1. IrO2 (P42/mnm), dissolved K, rich limits set by the pure elements or spontaneous vacancies, ignoring other compounds: PBEsol on r2SCAN geometries (remark: the same calculation in r2SCAN missed its lab check; this route is in doubt) equilibrium activation energy of diffusion by Ir vacancies, from its most stable site (Ir-rich) 6.95 eV, equilibrium activation energy of diffusion by Ir vacancies, from its most stable site (O-rich) 4.29 eV